Simulation summary

formula & symmetry & system & theory & result & lab value \\
\hline
Sn$_3$SeTe$_2$ & C2/c & under biaxial strain of -0.8% in the (001) plane & HSE06 & calculated band gap E$_g$ 0.00 eV & - \\
Cd$_2$Be$_3$O$_5$ & I$\bar{4}$m2 & - & MS0 & electron effective mass 0.33 m0 & - \\
MnRu$_3$Ga$_4$ & P4/mmm & - & HSE06 & net spin moment 0.53 μB/atom & - \\
PbTaNO$_2$ & P4/mmm & - & PBEsol & harmonic average of the effective mass of holes over crystal directions 0.302 m0; polycrystalline shear modulus in the Voigt-Reuss-Hill approximation 113.2 GPa; VRH-averaged elastic modulus E 288.9 GPa; elastic stiffness coefficient c$_{11}$ 421.7 GPa; elastic stiffness coefficient c$_{12}$ 114.1 GPa & - \\
Ta$_2$Pd$_4$Au$_3$ & C2/m & - & PET-OMat-S (machine-learned potential) & bulk elastic modulus 188 GPa & - \\
orpiment (As$_2$S$_3$) & P2$_1$/c & [001] axis strained uniaxially by -2.4% & revM11 & calculated E$_g$ (direct) 8.050 eV & unstrained As2S3 (phase not stated): smallest direct gap = 2.9 eV (single crystal, optical absorption and reflectivity) \\
Zr$_2$PtRu$_3$Si$_4$ & P$\bar{4}$m2 & - & PBEsol & wavenumber of the lowest-lying optical phonon at the Brillouin zone centre (negative if imaginary) -100.6 cm^-1 & - \\
MgAg$_2$ZrSe$_4$ & I$\bar{4}$ & - & r2SCAN+D3(BJ) & harmonic average of the effective mass of holes over crystal directions 1.129 m0 & - \\
V$_4$CrCo$_3$ & P4/mmm & under biaxial strain of -2% in the (001) plane & PBEsol & lattice strain Δd/d$_0$ of the (001) planes 2.450 % & - \\
MnPd$_3$Zn$_4$ & P4/mmm & under biaxial strain of -1% in the (001) plane & r2SCAN & average DOS within approximately ±0.2 eV of the Fermi level 0.423 states/eV per atom; spin polarisation of the electronic states near the Fermi level -9.94 %; largest local magnetic moment (spin contribution) 3.493 μB & - \\
HgInSb & C2/m & at the lattice parameters of HgBiSb & r2SCAN & average DOS within approximately ±0.2 eV of the Fermi level 0.477 states/eV per atom & - \\
TaSe5 & Cmcm & -1% biaxial strain in the (100) plane & r2SCAN+D3(BJ) & atomic volume 24.3 Å3/atom & - \\
DyHgPb & F-43m & - & PBEsol+SOC & average DOS within approximately ±0.2 eV of the Fermi level 2.486 states/eV per atom; largest local magnetic moment (spin contribution) 4.330 μB; maximum absolute local orbital moment 3.386 μB & - \\
MgPt$_2$Al & P4/mmm & [001] axis strained uniaxially by +1% & LAK & average DOS within approximately ±0.2 eV of the Fermi level 0.251 states/eV per atom; average Fermi velocity 8.330 10⁵ m/s & - \\
TiBi2AlO6 & R3 & - & optPBE-vdW & average DOS within approximately ±0.2 eV of the Fermi level 0.358 states/eV per atom & - \\
HfV$_2$WO$_{10}$ & P4 & at a pressure of 10 GPa & r2SCANh & calculated E$_g$ (direct) 2.154 eV; median photon energy of the optical transitions 6.883 eV & - \\